When Cr diffusion via vacancies in orthorhombic TiSi₂ (titanium silicide) (#63) (on Ti's site, paired with a vacancy of Ti, axes a < c < b) is calculated with r²SCAN (remark: this method missed its lab check; an upper bound), the diffusion activation energy at constant vacancy concentration is 4.78 eV.
When an ordered monolayer of the carboxylic acid C9H18O2 (R-COOH → RCOO* + ½ H2, R = octyl) on unmodified NiAl (110) surface (3.46 molecules per nm², 2 per cell) is calculated with rev-vdW-DF2 (remark: not checked against measurements), the energy change per molecule on reaction of the gas with the uncoated surface (negative if energy is released) is -2.08 eV, the energy change per unit area on reaction of the gas with the uncoated surface (negative if energy is released) is -7.2 eV/nm² and the substrate workfunction (WF) before SAM deposition is 4.89 eV.